Calculated properties

Mo thermal ALD process Mo(CO)6/O2/NH3 on Mo(110), doses: 10 Pa for 2 s then 100 Pa for 10 s then 100 Pa for 10 s, with 5 s purges by a mean-field microkinetic model on rev-vdW-DF2 (worse than guessing on published processes) (remark: this model missed its lab check; the model has no sink for the precursor's carbon, so any that stays limits growth; saturation is unsure, as dense layers rebuild the surface; self-limited growth, with solid MoO2 favoured) => net growth per cycle (GPC) of Mo at 100 °C 2.6 atoms/nm²